Computed values

According to DD-r2SCANH, CaAlB3O7 (Cmme) has a calculated band gap Eg of 9.1 eV.